underdense amorphous InGaZnO4 of density 5.24 g/cm³, Zn atom (bonded to 4 O at 1.94 to 2.07 Å), defect-free, quenched sample 4 by r2SCAN (remark: such values missed their lab check; a learned potential made the glass) -> ⁶⁷Zn quadrupolar coupling constant C_Q 20.3 MHz, quadrupolar asymmetry parameter ηQ 0.62